{"compound": "a-Zn33.3Sn11.1O55.6", "method": "r²SCAN+rVV10", "remark": "a learned potential made the glass", "amorphous limit of thermal conductivity (Cahill–Pohl) at 300 K [W/(m·K)]": 0.94, "glass-limit thermal conductivity from Cahill's formula for T ≫ ΘD [W/(m·K)]": 1.1, "longitudinal speed of sound [km s⁻¹]": 5.11, "transverse elastic wave velocity [km s⁻¹]": 2.53}